DFT results

Q: What does r2SCAN on HSE06 geometries give for a B atom occupying a Ga lattice site paired with a Mg atom occupying a Ga lattice site in alpha-GaN (charge 0, spin 1/2, about C1 symmetry, nucleus: Ga with 4 N at 1.92 to 1.94 Å, 1.94 Å from the atom with the most spin) (remark: the isotropic part lacks core polarization; in a test radical the isotropic part was over 25% off the all-electron value)?
A: The gallium-69 contact hyperfine constant is -99.8 MHz and the ⁶⁹Ga anisotropic hyperfine parameter b (A∥ = a + 2b) is 3.09 MHz.

Task: estimate the r2SCAN on HSE06 geometries result for Pb on Ga's site in beta-Ga2O3 (C2/m) (charge 0, spin 1/2, on the Ga site with 6 O at a mean 2.00 Å, about Cs symmetry, nucleus: Ga with 6 O at 1.92 to 2.08 Å, 6.13 Å from the atom with the most spin, mean of 2 alike) (remark: this charge is never the stable one; the isotropic part lacks core polarization; in a test radical the isotropic part was over 25% off the all-electron value).
Answer: gallium-69 contact hyperfine constant 16.7 MHz and ⁶⁹Ga anisotropic hyperfine parameter b (A∥ = a + 2b) 0.20 MHz